Calculated properties

Task: estimate the r²SCAN result for the (110) Pr₃GeCl₃ surface (space group I4₁32).
Answer: adsorption energy of whole CH4 in r2SCAN -0.25 eV

Q: What does r²SCAN give for the (100) surface of CaCu₄Sn₂ intermetallic (space group I4/mcm)?
A: The adsorption energy of whole CH4 in r2SCAN is -0.23 eV.

Task: estimate the r²SCAN result for the (100) surface of AlCr4Te8 (space group F-43m).
Answer: adsorption energy of whole CH4 in r2SCAN -0.06 eV

Task: estimate the r²SCAN result for the (110) surface of Mg₂CuZn intermetallic (space group Fm3̄m).
Answer: adsorption energy of whole CH4 in r2SCAN -0.13 eV

Task: estimate the r²SCAN result for the (111) surface of Sc₆Pd₇Al₁₆ intermetallic (space group Fm3̄m).
Answer: adsorption energy of whole CH4 in r2SCAN -0.21 eV

Q: What does r²SCAN give for the (001) surface of La₂Cu₇Ga₃ intermetallic (space group P2/m)?
A: The adsorption energy of whole CH4 in r2SCAN is -0.17 eV.

Q: What does r²SCAN give for the (100) surface of scandium gallium germanide Sc₃Ga₂Ge₃ (space group Cmcm)?
A: The adsorption energy of whole CH4 in r2SCAN is -0.18 eV.

Task: estimate the r²SCAN result for the (201̄) surface of neptunium titanium oxide NpTi₂O₆ (space group C2/m).
Answer: adsorption energy of whole CH4 in r2SCAN -0.10 eV

Q: What does r²SCAN give for the (112̄0) surface of Y₂In intermetallic (space group P6₃/mmc)?
A: The adsorption energy of whole CH4 in r2SCAN is -0.18 eV.

Task: estimate the r²SCAN result for the (100) rock salt ZrN surface.
Answer: adsorption energy of whole CH4 in r2SCAN -0.15 eV

Q: What does r²SCAN give for the (001) surface of copper manganese tin telluride Cu₂MnSnTe₄ (space group I4̄2m)?
A: The adsorption energy of whole CH4 in r2SCAN is -0.06 eV.

Q: What does r²SCAN give for the (010) surface of neodymium thorium nitride NdTh₂N₃ (space group Fddd)?
A: The adsorption energy of whole CH4 in r2SCAN is -0.12 eV.

Task: estimate the r²SCAN result for the (10-12) surface of SrAuP (space group P63/mmc).
Answer: adsorption energy of whole CH4 in r2SCAN -0.18 eV

Task: estimate the r²SCAN result for the (111) surface of Y4Pd12P (space group Im-3m).
Answer: adsorption energy of whole CH4 in r2SCAN -0.26 eV

Task: estimate the r²SCAN result for the (011̄1) surface of silver chromium oxide Ag₂CrO₂ (space group P3̄m1).
Answer: adsorption energy of whole CH4 in r2SCAN -0.14 eV

Task: estimate the r²SCAN result for the (20-1) surface of Sr3CuZn3 (space group C2/m).
Answer: adsorption energy of whole CH4 in r2SCAN -0.10 eV

Task: estimate the r²SCAN result for the (114) surface of ThMg₂Pd₅ intermetallic (space group I4/mmm).
Answer: adsorption energy of whole CH4 in r2SCAN -0.24 eV

Task: estimate the r²SCAN result for the (100) surface of strontium gallium oxide Sr₆Ga₇O₁₆ (space group I4̄3d).
Answer: adsorption energy of whole CH4 in r2SCAN -0.27 eV

Task: estimate the r²SCAN result for the (001) surface of hafnium zirconium nitride HfZr₄N₄ (space group I4/m).
Answer: adsorption energy of whole CH4 in r2SCAN -0.14 eV

Task: estimate the r²SCAN result for the (001) surface of CaCu₂In intermetallic (space group Pmma).
Answer: adsorption energy of whole CH4 in r2SCAN -0.11 eV

Q: What does r²SCAN give for the (11-20) surface of Sr4FeO6 (space group R-3c)?
A: The adsorption energy of whole CH4 in r2SCAN is -0.17 eV.

Task: estimate the r²SCAN result for the (211) surface of CaRhIn₄ intermetallic (space group Pmma).
Answer: adsorption energy of whole CH4 in r2SCAN -0.20 eV

Q: What does r²SCAN give for the (101) surface of GdMg intermetallic (space group P4/mmm)?
A: The adsorption energy of whole CH4 in r2SCAN is -0.18 eV.

Q: What does r²SCAN give for the (10-10) surface of SrIn2As2 (space group P63/mmc)?
A: The adsorption energy of whole CH4 in r2SCAN is -0.15 eV.

Task: estimate the r²SCAN result for the (010) surface of Hf₅Sn₂ intermetallic (space group Cmcm).
Answer: adsorption energy of whole CH4 in r2SCAN -0.19 eV

Task: estimate the r²SCAN result for the (11-21) surface of Y3Pd5 (space group P-62m).
Answer: adsorption energy of whole CH4 in r2SCAN -0.21 eV

Q: What does r²SCAN give for the (100) As₂TeSe₂ surface (space group C2/m)?
A: The adsorption energy of whole CH4 in r2SCAN is -0.07 eV.

Task: estimate the r²SCAN result for the (100) surface of scandium platinum germanide Sc₂PtGe (space group P2₁/m).
Answer: adsorption energy of whole CH4 in r2SCAN -0.19 eV

Task: estimate the r²SCAN result for the (110) surface of Zr₂CoCuSn₂ intermetallic (space group I4̄2d).
Answer: adsorption energy of whole CH4 in r2SCAN -0.32 eV

Task: estimate the r²SCAN result for the (203̄) surface of La₃NiGa intermetallic (space group C2/m).
Answer: adsorption energy of whole CH4 in r2SCAN -0.16 eV

Task: estimate the r²SCAN result for the (211) surface of Nb₃In intermetallic (space group Pm3̄n).
Answer: adsorption energy of whole CH4 in r2SCAN -0.31 eV

Task: estimate the r²SCAN result for the (10-11) surface of LiLaSb (space group P-6m2).
Answer: adsorption energy of whole CH4 in r2SCAN -0.14 eV